[DD-r²SCANH] calcite-type AlBO3 (R-3c): DD-r2SCANH minimum direct gap minus fundamental gap = 0.11 eV
[DD-r²SCANH] AlVO4 (Cmcm): DD-r2SCANH minimum direct gap minus fundamental gap = 0.00 eV
[DD-r²SCANH with spin-orbit coupling] Na15Sn4ReO18F2 (P2): DD-r2SCANH minimum direct gap minus fundamental gap = 0.02 eV
[DD-r²SCANH] K5TbCu8F32 (P422) (remark: 4f levels left out): DD-r2SCANH minimum direct gap minus fundamental gap = 0.00 eV
[DD-r²SCANH with spin-orbit coupling] BaCaGeTe4 (I-4): DD-r2SCANH minimum direct gap minus fundamental gap = 0.42 eV
[DD-r²SCANH] TiO2(H): DD-r2SCANH minimum direct gap minus fundamental gap = 0.03 eV
[DD-r²SCANH with spin-orbit coupling] ZnAl2S4 (R32): DD-r2SCANH minimum direct gap minus fundamental gap = 0.02 eV
[DD-r²SCANH] BeO (P6222): DD-r2SCANH minimum direct gap minus fundamental gap = 0.34 eV
[DD-r²SCANH with spin-orbit coupling] LuMoO4F (P21/c): DD-r2SCANH minimum direct gap minus fundamental gap = 0.13 eV
[DD-r²SCANH] AlPO4 (Cmmm): DD-r2SCANH minimum direct gap minus fundamental gap = 0.00 eV
[DD-r²SCANH with spin-orbit coupling] GaTi2TaO8 (P2/m): DD-r2SCANH minimum direct gap minus fundamental gap = 0.00 eV
[DD-r²SCANH with spin-orbit coupling] 2H epsilon-GaSe: DD-r2SCANH minimum direct gap minus fundamental gap = 0.00 eV
[DD-r²SCANH] Ca2B6O11 (P4bm): DD-r2SCANH minimum direct gap minus fundamental gap = 0.28 eV
[DD-r²SCANH with spin-orbit coupling] CsCuGeS4 (P42/mnm): DD-r2SCANH minimum direct gap minus fundamental gap = 0.00 eV
[DD-r²SCANH] MgSiO3 (R32): DD-r2SCANH minimum direct gap minus fundamental gap = 0.18 eV
[DD-r²SCANH with spin-orbit coupling] BaWS4 (I41/a): DD-r2SCANH minimum direct gap minus fundamental gap = 0.07 eV